HfO2 on InGaZnO4 (both amorphous), O atom (bonded to 1 Ga at 1.85 Å and 2 In at 2.12 to 2.20 Å; 4.6 Å from the defect's centre; 4.6 Å into the amorphous InGaZnO4 from the interface) at an O vacancy (charge 0; 0.9 Å into the amorphous InGaZnO4 from the interface) in a stack
functional: PBEsol ΔSCF on HSE06 geometries
remark: atoms' shifts narrowly missed their lab check; one small model of the interface
core-level O 1s binding-energy shift (relative to the same atom without the defect): 0.11 eV
initial-state part of the O 1s shift (relative to the same atom without the defect): 0.12 eV
final-state (screening) part of the O 1s shift (relative to the same atom without the defect): -0.01 eV